{"compound": "sapphire (aluminum oxide)", "system": "lanthanum substituting for aluminum neighboring hydrogen at an interstitial site, charge 0, spin 1/2, about C1 symmetry, nucleus: Al with 6 O at 1.86 to 1.98 Å and 1 H at 1.90 Å, 1.9 Å from the atom with the most spin", "method": "PBEsol on HSE06 geometries", "remark": "this charge is never the stable one; the isotropic part lacks core polarization", "²⁷Al isotropic hyperfine coupling constant [MHz]": -16.9, "²⁷Al dipolar hyperfine coupling b (A_∥ = a_iso + 2b) [MHz]": 3.51}
{"compound": "aluminum nitride (AlN)", "system": "silicon substituting for aluminum neighboring titanium substituting for aluminum, charge +1, spin 1/2, about C1 symmetry, nucleus: Al with 4 N at 1.87 to 1.95 Å, 3.17 Å from the atom with the most spin", "method": "DD-PBE0 on HSE06 geometries", "remark": "the isotropic part lacks core polarization", "²⁷Al isotropic hyperfine coupling constant [MHz]": 12.4, "²⁷Al dipolar hyperfine coupling b (A_∥ = a_iso + 2b) [MHz]": 1.15}